Computed values

| Compound | Space group | System | Method | Lowest optical phonon at the zone centre (negative if imaginary) [cm⁻¹] |
|---|---|---|---|---|
| Ta2NiIrPt2Zn2 | No. 21 | +0.8% isotropic strain within the (001) plane | CHGNet 0.3.0 (machine-learned potential) | -31.12 |